DFT results

* VNiSi(010) surface (Pnma), 5.3 Å slab: PBEsol+DMFT maximum long-time d-shell magnetic moment in the paramagnetic phase 1.592 μB, largest instantaneous d-electron local moment 2.458 μB, quasiparticle mass enhancement 2.425
* MoRu2Co (P-6m2), (11-20) surface, 5.4 Å film: r²SCAN electron work function 4.3 eV
* SnGe₄STe₂Se₂ (Pm): optB86b-vdW calculated energy band gap 0.0 eV
* HfAu4Ga (Cmmm), (100) surface, 9.8 Å film: TASK calculated energy band gap 0.0 eV
* CuGeAsS(112̄0) surface (R3m), 3.8 Å slab: HSE06 calculated Eg (direct) 1.804 eV
* SrMgIn₃ (I4̄m2), Pb-for-In substitution (PbIn) (5-fold site), substitution level 1/15: r²SCAN substitutional energy 0.3 eV
* Ca₆Mg₂O (Fm3̄m): HSE06 calculated energy band gap 0.0 eV
* Au₃Ag₂In(112̄0) surface (P6̄m2), 4.4 Å slab: HSE12s (remark: doubtful) mean density of states in a window of roughly ±0.2 eV centred on EF 0.309 states/eV per atom
* 2H-MoSe₂, Sn-for-Mo substitution (SnMo), substitution level 1/8: r²SCAN calculated E_gap (HOMO-LUMO) 0.000 eV
* Ba4SrB3N6 (Im-3m), neutral N vacancy, 28-atom cell: r²SCAN mean density of states in a window of roughly ±0.4 eV centred on EF 0.383 states/eV per atom
* Pd₂AgS₃ (P3̄m1), Te-for-S substitution (TeS), substitution level 1/18: PBEsol substitutional energy 0.3 eV
* Ba₂Sc₂O₅ (Ima2), neutral missing O atom (VO) (6-fold site), simulation box of 36 atoms: HSE06 calculated maximum gap around the Fermi energy 2.239 eV, calculated E_gap (HOMO-LUMO) 0.474 eV, net spin magnetic moment per cell 2 μB, max. atomic spin moment ms 0.033 μB